Simulation summary

## substitutional Sc at the Ti site 4.6 Å below the Si/Ti-terminated C54-TiSi$_{2}$(131) surface, axes a < b < c
rev-vdW-DF2 results
z(Sc) − z(top atoms of clean surface): -4.56 Å
Sc displacement from the ideal lattice site: 0.04 Å
distance from the scandium atom to its nearest silicon neighbor: 2.60 Å
distance from the scandium atom to its nearest titanium neighbor: 3.21 Å
Bader charge on Sc: 1.24 e
largest shift in a host atom's position: 0.10 Å